DFT results

BLYP predicts that CaLa<sub>4</sub>Zn<sub>5</sub> (#123) (remark: doubtful: it includes the strain energy of another functional's geometry) has a formation energy per atom of -0.30 eV atom⁻¹.

HSE06 hybrid DFT gives Y2Se3 (Fddd) a formation energy per atom of -2.17 eV atom⁻¹.

HSE06 hybrid DFT gives Cl<sub>2</sub>IV (#63) (remark: doubtful: it includes the strain energy of another functional's geometry) a formation energy per atom of -1.40 eV atom⁻¹.

PET-MAD-S 1.6 (machine-learned potential) predicts that Hf3TaSiGe (Aem2) has a formation energy per atom of -0.68 eV atom⁻¹.

DFT-LDA gives FrK<sub>2</sub>NbO<sub>4</sub> (#121) (remark: doubtful: it includes the strain energy of another functional's geometry) a formation energy per atom of -2.36 eV atom⁻¹.

r2SCAN+D3(BJ) predicts that NbS<sub>2</sub>Te<sub>2</sub>W (#8) has a formation energy per atom of -0.71 eV atom⁻¹.

HSE06 hybrid DFT gives Pt5Sn (C2/m) (remark: doubtful: it includes the strain energy of another functional's geometry) a formation energy per atom of -0.33 eV atom⁻¹.

HSE06 hybrid DFT predicts that CdHgSSe (#31) has a formation energy per atom of -0.51 eV atom⁻¹.